As measured, Nb3Sn (Pm-3n) has a density of 8.95 g/cm³ (Cr3Si type).
Q: What does DFT (PBEsol) give for A15 Nb3Sn [Pm-3n]?
A: The ρ is 9.08 g/cm3, the signed distance to the hull of all other phases (positive above) is -63 meV/atom and the total density of states (TDOS) at E_F is 1.86 per eV per atom.

Q: What does r2SCAN+rVV10 give for BaNdGaO4 [P212121]?
A: The ρ is 6.75 g/cm3 and the signed distance to the hull of all other phases (positive above) is -26 meV/atom.

Task: estimate the DFT (r2SCAN) result for Ti2NbSi2 [P4/mbm].
Answer: ρ 5.30 g/cm3, signed distance to the hull of all other phases (positive above) 21 meV/atom, cohesive energy 5.82 eV per atom and total density of states (TDOS) at E_F 0.45 per eV per atom

In experiments on Na3PO4 (P-421c), the cohesive energy is 3550.7 kJ/mol (enthalpy of atomisation at 298 K).
Q: What does DFT (r2SCAN) give for Na3PO4 [Pmn21]?
A: The ρ is 2.53 g/cm3, the signed distance to the hull of all other phases (positive above) is 14 meV/atom and the cohesive energy is 4.60 eV per atom.

In experiments on NbSbO4 (stibiocolumbite, Pna21), the density is 5.68 g/cm³.
Q: What does r2SCAN+rVV10 give for NbSbO4 [Pbcn]?
A: The ρ is 5.61 g/cm3, the signed distance to the hull of all other phases (positive above) is 133 meV/atom and the cohesive energy is 5.71 eV per atom.

Q: What does DFT (r2SCAN) give for NiRh2Zn3 [P4/mmm]?
A: The ρ is 10.01 g/cm3, the signed distance to the hull of all other phases (positive above) is 6 meV/atom, the cohesive energy is 3.71 eV per atom and the total density of states (TDOS) at E_F is 0.42 per eV per atom.

Task: estimate the DFT (r2SCAN) result for NaAg4Ga2 [P42/mnm].
Answer: ρ 7.34 g/cm3, signed distance to the hull of all other phases (positive above) 54 meV/atom, cohesive energy 2.65 eV per atom and total density of states (TDOS) at E_F 0.34 per eV per atom

Task: estimate the DFT (r2SCAN) result for BaAg2Au3 [P6/mmm].
Answer: ρ 11.71 g/cm3, signed distance to the hull of all other phases (positive above) 61 meV/atom, cohesive energy 3.39 eV per atom and total density of states (TDOS) at E_F 0.56 per eV per atom

In the lab, GeI2 (P-3m1) shows a cohesive energy of 2.31 eV per atom (heats of formation).
Task: estimate the r2SCAN+rVV10 result for CdI2-type GeI2.
Answer: ρ 5.09 g/cm3, signed distance to the hull of all other phases (positive above) -42 meV/atom and cohesive energy 2.63 eV per atom

In the lab, Li3PO4 (Pmn21) shows a density of 2.46 g/cm³ (lithiophosphate, measured specific gravity).
Q: What does DFT (r2SCAN) give for beta-Li3PO4 [Pmn21]?
A: The ρ is 2.51 g/cm3, the signed distance to the hull of all other phases (positive above) is -151 meV/atom and the cohesive energy is 5.02 eV per atom.

When YAgTe2 (P-421m) is measured, the density is 6.45 g/cm³ (tetragonal, AgGdTe2 type, X-ray).
Q: What does r2SCAN+rVV10 give for YAgTe2 [P-421m]?
A: The ρ is 6.40 g/cm3, the signed distance to the hull of all other phases (positive above) is 2 meV/atom and the cohesive energy is 4.21 eV per atom.

Q: What does DFT (r2SCAN) give for Ca3TlN [Pm-3m]?
A: The ρ is 4.73 g/cm3, the signed distance to the hull of all other phases (positive above) is 27 meV/atom, the cohesive energy is 3.39 eV per atom and the total density of states (TDOS) at E_F is 0.55 per eV per atom.